a-SiO₂ (4.1 OH/nm²), etch step (*O)SiF3 + COF2(g) → *OCOF + SiF4(g) (COF2 breaking the last Si-O back bond; once the site has reacted with 2 HF), reaction site: Si, initial bonds to F: 1.56, 1.57 and 1.57 Å, to O: 1.60 Å, bond broken: 1.60 Å, cell area: 1.45 nm²
functional: r2SCAN+rVV10
remark: not checked against measurements; a better way to the gas may need less; one patch of a glass that a learned potential made; one site of one small amorphous model; the surface is metastable, as it has a lower form
energy required to desorb the volatile reaction product: 0.33 eV